Computed values

Q: What does r²SCAN+rVV10 give for planar-constrained hexagonal h-AlN with 8.33% of the cations replaced by Ca and 8.33% by Ti (clamped to the wurtzite phase's (0001) plane at -3% biaxial strain, one quasi-random Al40Ca4Ti4N48 cell) (remark: not checked against measurements)?
A: The ΔE relative to the wurtzite film is 613.6 meV per formula unit.